Compound & Case & Method & Remark & KIE (k_H/k_D) of the forward reaction at 125 °C & KIE (k_H/k_D) of the forward reaction at 400 °C \\
\hline
vacant O site near the boundary between non-crystalline Al2O3 and non-crystalline In3GaZn2O8 & 0.4 Å into the amorphous Al2O3 from interface 2, total charge +1, reaction: H in the O vacancy → the vacancy + H on a nearby anion & r2SCAN + harmonic transition-state theory & one path at one site in one model; only H's modes are counted; no tunnelling; not checked against measurements & 2.1 & 1.7 \\